Calculated properties

* amorphous In-Ga-Zn-O (In:Ga:Zn = 2:3:1), O atom (bonded to 1 In and 2 Ga; 3.60 Å from the defect) at interstitial H (charge +1; as a hydroxyl; nearest metals Ga at 2.4 Å, Ga at 2.5 Å, In at 2.7 Å, Ga at 2.9 Å and Ga at 3.0 Å): r2SCAN meta-GGA (remark: not checked against measurements; a learned potential made the glass; without the cell's charged background, about 0.2 eV higher per unit of positive charge; with the core hole its sign may differ) initial-state O 1s core-level shift (CLS) from the mean O binding energy in the defect-free film -0.37 eV, O 1s binding energy shift without final-state effects, relative to the same atom in the absence of the defect 0.16 eV
* Ge dangling bond (backed by two O and one Ge) with B in place of the Ge near the interface of GeO2 on Ge(001) (model 2), 1.2 Å into the a-GeO2 from interface 1: r2SCAN meta-GGA (remark: one site in one model; shallow levels aren't counted) charge state of lowest formation energy over the whole Ge band gap 0.00 e
* O at an interstitial site in a-In2O3, where, in charge state 0, a peroxide bond joins an O with 2.21 and 2.42 Å bonds to In and an O with 2.25, 2.32 and 2.56 Å bonds to In: HSE06 (relaxed in HSE06) (remark: a learned potential made the glass; not checked against measurements, and a related check on crystals missed; the RPA puts such levels lower in energy; one site in one model) (0/2-) CTL below the CBM 0.86 eV
* thermal ALD of Al3Ti on Al-terminated Al3Ti(110) from Ti(CH3)Cl3, then Al(CH3)3, then H2, doses: 10 Pa for 2 s then 100 Pa for 10 s then 100 Pa for 10 s, with 5 s purges: a mean-field microkinetic model on r²SCAN+rVV10//rev-vdW-DF2 (worse than guessing on published processes) (remark: this model missed its lab check; growth from the precursor alone may be false; the model has no sink for the precursor's carbon, so any that stays limits growth; saturation is unsure, as dense layers rebuild the surface; self-limited growth, with solid TiC favoured; the amount may depend on the film's assumed reach) net per-cycle Al growth at 300 °C 10 atoms/nm², net per-cycle Ti growth at 300 °C 4.8 atoms/nm²
* α-Al2O3, Ni-for-Al substitution (Ni_Al), charge -2, spin 1/2, about C1 symmetry, nucleus: O with 3 Al at 1.77 to 1.87 Å, 2.37 Å from the atom with the most spin: r²SCAN on HSE06 geometries oxygen-17 quadrupole coupling constant (QCC) 2.92 MHz, net spin within the atom's Voronoi cell 0.002 electrons
* pseudomorphic Si0.5Ge0.5 on Si(001), Ge atom (bonded to 1 Si at 2.40 Å and 2 Ge at 2.44 to 2.59 Å; 2.1 Å from the defect's centre; 2.1 Å into the Si0.5Ge0.5 from the interface) at a Si vacancy (charge 0; 0.7 Å into the Si0.5Ge0.5 from the interface) in a stack: r²SCAN ΔSCF on HSE06 geometries (remark: atoms' shifts narrowly missed their lab check; one small model of the interface) Ge 2p core-level shift relative to the mean binding energy inside defect-free Si0.5Ge0.5 -0.19 eV
* 4H-SiC (space group P63mc), interstitial C next to interstitial H, net spin 1 μB at charge 0 and 0 μB at charge -1, in a metastable form at charge -1: HSE06 hybrid DFT (0/-) CTL above the VBM 2.70 eV, (0/-) CTL below the CBM 0.44 eV
* Mo adatom on MoSi2(112) (C11b, Si termination), lowest-energy surface reconstruction found within the (1×1) cell: r²SCAN + transition-state theory with r²SCAN vibrations (remark: this method missed its lab check on pure metals' adatoms; a lower path may exist; may depend on the cell's size; uses lower magnetic states in which it wasn't relaxed; this form of the face wouldn't be stable in equilibrium) log10 D_defect (cm²/s) at 300 °C, ⊥ [11-1] -15.4
* wurtzite ZnO (space group P63mc), Pd on Zn's site, charge +1, spin 3/2, about C3v symmetry, nucleus: O with 3 Zn at 2.01 Å and 1 Pd at 2.06 Å, 2.06 Å from the atom with the most spin: HSE06 hybrid DFT smallest-magnitude principal value of the ¹⁷O hyperfine tensor -12.6 MHz, ¹⁷O HFC principal value A_ii (second largest in magnitude) -12.6 MHz, oxygen-17 hyperfine interaction tensor eigenvalue farthest from zero -47.5 MHz, core-polarization contribution to the ¹⁷O isotropic hyperfine coupling constant 13.3 MHz
* otherwise bare GaN(10-10), reaction H2(g) + C2H5* → H* + C2H6(g) (exchange with a surface group; the molecule's H atom bonds to the surface group's C atom, and the rest of the molecule stays on the surface) at a surface Ga atom, with an H-terminated N neighbour, 1.32 nm² supercell: transition-state theory on HSE06-D3(BJ)//r²SCAN+rVV10 (remark: not checked against measurements) common logarithm of the barrier-crossing frequency per free site, in s⁻¹, from the gas at 1 Torr and 700 °C -2.0, common logarithm of the barrier-crossing frequency per free site, in s⁻¹, from the gas at 1 Torr and 900 °C -1.0, common logarithm of the barrier-crossing frequency per free site, in s⁻¹, from the gas at 1 Torr and 1100 °C -0.4
* intermediate species formed as PtF6 and CH3CH2OH undergo gas-phase protonolysis to Pt(CH3CH2O)F5 and HF, triplet, whose only reacting bonds are the old Pt-F and the new H-F: ωB97M-V//ωB97X-D3(BJ) (remark: not checked against measurements; strong spin-orbit coupling is left out) enthalpy relative to the separated reactants at 298 K -74.3 kJ mol⁻¹
* hydroxylated m-HfO2(-111) with 2.3 terminal and 2.3 bridging OH groups per nm², band of the O-H stretch of OH bonded to Hf (one mode per cell) at the reacting site before the step O-H* + AlMe3 → O-AlMe2* + CH4, supercell cross-section 1.3 nm²: rev-vdW-DF2 (remark: not checked against measurements) surface-normal component of the infrared intensity per cell 12 km/mol
* splitting of Ge(OH)3-OSiH3 (model cluster for the oxide of SiGe) at its Ge–O bond with HF2⁻ as the etchant in aqueous medium, 1 M etchant, 4 more waters treated explicitly, associative channel: ωB97M-V/SMD//B3LYP-D4 (remark: this method missed its lab check) reactant complex (RC) electronic energy relative to infinitely separated reactants -64.6 kJ mol⁻¹, TS1 electronic energy relative to the free reactants (Ge-F bond forms) -40.0 kJ mol⁻¹, electronic energy ΔE of the addition intermediate referenced to the free reactants -68.3 kJ mol⁻¹, electronic energy of TS2 (Ge-O bond cleavage and H transfer) relative to the separated reactants -34.1 kJ mol⁻¹, electronic energy change from the isolated reactants to the product complex -85.1 kJ mol⁻¹
* β-Ga2O3 (space group C2/m, no. 12), Ge-Fe pair (Ge_Ga–Fe_Ga), charge 0, spin 2, on the Ga site with 4 O at a mean 1.84 Å and the Ga site with 6 O at a mean 2.00 Å, about C1 symmetry, nucleus: O with 3 Ga at 1.84 to 2.02 Å and 1 Fe at 2.19 Å, 2.19 Å from the atom with the most spin: PBEsol on HSE06 geometries (remark: the sign means little, as η is near 1) oxygen-17 quadrupole coupling constant (QCC) 2.90 MHz
* α-quartz SiO2 (0001) face, 9.7 geminal silanols per square nanometre, after adding 0.7 HF units per square nanometre, recoil ejection of H2O from the surface, outward-normal kick to the whole H2O, not covalently bound, O 0.68 Å below the topmost atom, 1.44 nm² surface cell at 0 K: HSE06 on r²SCAN geometries (remark: not checked against measurements) E_removal (neutral H2O to infinite separation, unrelaxed) 0.68 eV
* Zr-doped Zn2SnO4 (P4122), 25% Zr_Sn, 3.1×10²¹ cm⁻³, periodic charge-neutral doping, pristine r2SCAN lattice constants, SOC not included: TASK on r²SCAN geometries (remark: not checked against measurements) number of free carriers per dopant atom in the host bands 0.00